## Ni (Fm3̄m), substitutional Sn on the Ni site at the 1/2⟨110⟩ edge dislocation, dislocation with b = 1/2⟨110⟩ lying along ⟨112⟩ in the (111) slip plane, defect–image distance 8.7 Å along the line
RPBE results
dNN(Sn) at the dislocation core: 2.53 Å
Löwdin charge on Sn at the dislocation core: -0.64 e
Hirshfeld μ(Sn), core site: 0.05 μB
separation between the most favourable binding site and the centre of the dislocation core: 3.0 Å
Voronoi excess volume of its most favourable core site before segregation: 6.3 %